First-principles data

1. Os2Al2Si in I4/mmm: r²SCAN density ρ 11.58 g cm⁻³, atomisation energy per atom 6.08 eV/atom, electronic density of states at the Fermi level N(EF) 0.04 per eV per atom
2. Ni3Pt2 in P-1: r²SCAN density ρ 14.77 g cm⁻³, formation energy ΔEcp relative to the most competing phases 39 meV/atom, atomisation energy per atom 5.14 eV/atom, electronic density of states at the Fermi level N(EF) 0.91 per eV per atom
3. LiMgB3C3 in R-3c: r²SCAN density ρ 2.35 g cm⁻³, formation energy ΔEcp relative to the most competing phases 35 meV/atom, atomisation energy per atom 5.86 eV/atom
4. ScNi4Cu in F-43m: r²SCAN density ρ 7.78 g cm⁻³, formation energy ΔEcp relative to the most competing phases 1 meV/atom, atomisation energy per atom 4.68 eV/atom, electronic density of states at the Fermi level N(EF) 0.91 per eV per atom
5. Y2ScPtC in Cmcm: r²SCAN density ρ 7.07 g cm⁻³, formation energy ΔEcp relative to the most competing phases 72 meV/atom, atomisation energy per atom 5.90 eV/atom, electronic density of states at the Fermi level N(EF) 0.68 per eV per atom
6. cubic perovskite AgMgF3 in Pm-3m: r2SCAN+rVV10 density ρ 5.36 g cm⁻³, formation energy ΔEcp relative to the most competing phases 15 meV/atom, atomisation energy per atom 4.31 eV/atom
7. K3Sr5Ge4Ta4O24 in P-43m: r²SCAN density ρ 6.85 g cm⁻³, formation energy ΔEcp relative to the most competing phases 82 meV/atom, atomisation energy per atom 5.87 eV/atom, electronic density of states at the Fermi level N(EF) 0.22 per eV per atom
8. FeNi2 in Cmcm: r²SCAN density ρ 8.72 g cm⁻³, formation energy ΔEcp relative to the most competing phases 55 meV/atom, atomisation energy per atom 4.72 eV/atom, electronic density of states at the Fermi level N(EF) 0.53 per eV per atom [observed: FeNi2 (awaruite, Pm-3m): density = 8.1 g/cm³ (natural mineral, specific gravity, minor Co, S and SiO2)]
9. BaAg2 in P6/mmm: LDA density ρ 7.24 g cm⁻³, electronic density of states at the Fermi level N(EF) 0.35 per eV per atom
10. La2Cu3O6 in Cmmm: r2SCAN+U+rVV10 density ρ 6.71 g cm⁻³, formation energy ΔEcp relative to the most competing phases 121 meV/atom, electronic density of states at the Fermi level N(EF) 0.13 per eV per atom
11. SmPaO4 in Fd-3m: r²SCAN density ρ 9.18 g cm⁻³, formation energy ΔEcp relative to the most competing phases 20 meV/atom
12. Ti3InB in Pm-3m: r²SCAN density ρ 5.54 g cm⁻³, formation energy ΔEcp relative to the most competing phases 21 meV/atom, atomisation energy per atom 5.00 eV/atom, electronic density of states at the Fermi level N(EF) 0.29 per eV per atom
13. CdGeI4 in P-3m1: r2SCAN+rVV10 density ρ 5.37 g cm⁻³, formation energy ΔEcp relative to the most competing phases 0 meV/atom, atomisation energy per atom 2.38 eV/atom
14. CuGa3O6 in Cm: r2SCAN+U density ρ 5.87 g cm⁻³, formation energy ΔEcp relative to the most competing phases 61 meV/atom
15. K3NaMg6Sn2O12 in C2/m: r2SCAN+rVV10 density ρ 4.32 g cm⁻³, formation energy ΔEcp relative to the most competing phases 49 meV/atom, atomisation energy per atom 4.75 eV/atom
16. Y3Ni11 in Fm-3m: r²SCAN density ρ 7.61 g cm⁻³, formation energy ΔEcp relative to the most competing phases 113 meV/atom, atomisation energy per atom 4.75 eV/atom, electronic density of states at the Fermi level N(EF) 0.62 per eV per atom
17. Cu2SiO3 in Pnma: r²SCAN density ρ 4.73 g cm⁻³, formation energy ΔEcp relative to the most competing phases 148 meV/atom, atomisation energy per atom 5.12 eV/atom
18. Co3Ni3GeP2 in P-62m: LDA density ρ 8.44 g cm⁻³, formation energy ΔEcp relative to the most competing phases 94 meV/atom, electronic density of states at the Fermi level N(EF) 0.71 per eV per atom
19. Zr3GeO8 in P-43m: r²SCAN density ρ 6.05 g cm⁻³, formation energy ΔEcp relative to the most competing phases -3 meV/atom, atomisation energy per atom 6.89 eV/atom
20. defect chalcopyrite CdIn2Te4 in I-4: r2SCAN+rVV10 density ρ 5.73 g cm⁻³, formation energy ΔEcp relative to the most competing phases -18 meV/atom, atomisation energy per atom 2.85 eV/atom [observed: density = 5.9 g/cm³ (defect chalcopyrite)]
21. TmCuO2 in Pnnm: r²SCAN density ρ 8.73 g cm⁻³, formation energy ΔEcp relative to the most competing phases 175 meV/atom
22. W2ReRh3 in P2/c: r²SCAN density ρ 16.56 g cm⁻³, formation energy ΔEcp relative to the most competing phases 17 meV/atom, atomisation energy per atom 6.83 eV/atom, electronic density of states at the Fermi level N(EF) 0.54 per eV per atom
23. Ti3WO9 in C2: r2SCAN+U density ρ 5.56 g cm⁻³, formation energy ΔEcp relative to the most competing phases 38 meV/atom
24. NdCuO3 in R-3c: r²SCAN density ρ 7.61 g cm⁻³, formation energy ΔEcp relative to the most competing phases -3 meV/atom